Calculated properties

[PBEsol+D3(BJ)] Li2BaSiTe4 in I-42m, tetragonal, Sb_Te defect, 1 in 16: computed widest gap near the Fermi level = 0.350 eV, computed gap between filled and empty levels = 0.000 eV
[TASK] Cd5HgTe6 in P1, neutral Te vacancy (site 1 of 6), 24-atom cell: computed widest gap near the Fermi level = 1.478 eV, computed gap between filled and empty levels = 1.478 eV
[PBE0] CaTl2O4 in Cmcm, orthorhombic, Ba_Ca defect, 1 in 6: computed widest gap near the Fermi level = 1.673 eV, computed gap between filled and empty levels = 1.673 eV
[LC-ωPBE] ordered K0.5Na0.5NbO3 in Pm, monoclinic, N_O defect (site 1 of 6), 1 in 24: computed widest gap near the Fermi level = 7.701 eV, computed gap between filled and empty levels = 7.701 eV, net spin moment of the cell = 1 μB, largest spin moment on one atom = 0.566 μB
[HSE12s] KHS in Cmcm, orthorhombic, As_S defect, 1 in 8: computed widest gap near the Fermi level = 1.678 eV, computed gap between filled and empty levels = 1.310 eV, net spin moment of the cell = 1 μB, largest spin moment on one atom = 0.389 μB
[HLE17] HgSe in Pnma, orthorhombic, neutral Hg_i defect, 32-atom cell: computed widest gap near the Fermi level = 0.308 eV, computed gap between filled and empty levels = 0.308 eV; vs experiment: undoped HgSe (F-43m): band gap = 0.0 eV (zero-gap material)
[HSE] YSc6N7 in Immm, orthorhombic, neutral V_Sc defect (site 2 of 3), 28-atom cell: computed widest gap near the Fermi level = 1.391 eV, computed gap between filled and empty levels = 0.000 eV
[HSE] gahnite (ZnAl2O4), Ga_Al defect, 1 in 16: computed widest gap near the Fermi level = 5.854 eV, computed gap between filled and empty levels = 5.854 eV
[HSEsol] YbAl3B4O12 in R32, neutral B vacancy (site 1 of 2), 40-atom cell (remark: 4f levels left out; 4f moments left out): computed widest gap near the Fermi level = 4.429 eV, computed gap between filled and empty levels = 1.486 eV, net spin moment of the cell = 3 μB, largest spin moment on one atom = 0.815 μB
[GGA-PBEsol] BaCu2O2 in I4_1/amd, tetragonal, K_Ba defect, 1 in 6 (remark: doubtful: it relaxed to a cell whose proportions differ from the given one's by over 8%): computed widest gap near the Fermi level = 1.667 eV, computed gap between filled and empty levels = 0.000 eV
[HSE] La2W3O12 in C2/c, monoclinic: computed widest gap near the Fermi level = 5.378 eV, computed gap between filled and empty levels = 5.378 eV
[GGA-PBEsol] monoclinic InVO4 in C2/m, monoclinic, Mn_In defect (site 2 of 2), 1 in 4 (remark: doubtful): computed widest gap near the Fermi level = 0.986 eV
[r²SCAN] Rb2Mn3S4 in C2/m, monoclinic, neutral V_Mn defect (site 1 of 2), 36-atom cell (remark: not the ground state): computed widest gap near the Fermi level = 0.846 eV, computed gap between filled and empty levels = 0.000 eV
[SOGGA] ordered Mg0.4Hg0.2Zn0.4Se in Cm, monoclinic, neutral V_Se defect (next to 3 Hg and 1 Mg), 30-atom cell: computed widest gap near the Fermi level = 1.112 eV, computed gap between filled and empty levels = 1.112 eV
[r²SCAN] Lu2Te3 in R-3, rhombohedral: computed widest gap near the Fermi level = 1.266 eV, computed gap between filled and empty levels = 1.266 eV
[B3LYP] Bi2STeCl2 in P3m1, trigonal: computed widest gap near the Fermi level = 1.944 eV, computed gap between filled and empty levels = 1.944 eV
[HSE] ordered Ba0.5Sr0.5Al2O4 in Imm2, orthorhombic: computed widest gap near the Fermi level = 6.141 eV, computed gap between filled and empty levels = 6.141 eV
[HISS] CaP2O4H4 in C2/c, monoclinic, neutral V_P defect, 44-atom cell (remark: doubtful): computed widest gap near the Fermi level = 3.570 eV
[r2SCAN0] Al2SiS in I-42d, tetragonal, Ni_Al defect, 1 in 32: computed widest gap near the Fermi level = 2.362 eV, computed gap between filled and empty levels = 2.362 eV, net spin moment of the cell = 1 μB, largest spin moment on one atom = 0.981 μB
[HSE] ordered Mg0.5Zn0.5S in Pna2_1, orthorhombic, I_S defect (site 2 of 2), 1 in 16: computed widest gap near the Fermi level = 3.789 eV, computed gap between filled and empty levels = 0.000 eV
[revPBE0] Ta2VO6 in P42/mnm (remark: not the ground state): computed widest gap near the Fermi level = 2.321 eV, computed gap between filled and empty levels = 2.321 eV, largest spin moment on one atom = 2.377 μB
[DD-r2SCANH] Sc2SiO5 in I4_1/amd, tetragonal: computed widest gap near the Fermi level = 5.794 eV, computed gap between filled and empty levels = 5.794 eV
[DSH] InAl2BN4 in P-42m, neutral N vacancy, 32-atom cell: computed widest gap near the Fermi level = 2.453 eV, computed gap between filled and empty levels = 1.107 eV, net spin moment of the cell = 1 μB, largest spin moment on one atom = 0.095 μB
[GGA-PBEsol] HfMoO4 in I4_1/amd, tetragonal, neutral Mo_Hf defect, 24-atom cell: computed widest gap near the Fermi level = 0.388 eV, computed gap between filled and empty levels = 0.388 eV